Computed values

Within r²SCAN, Reuss's bound at 300 K, Ta4Rh2C [Fd-3m] is found to have a Reuss bulk modulus KR at 300 K (r2SCAN) of 258.7 GPa.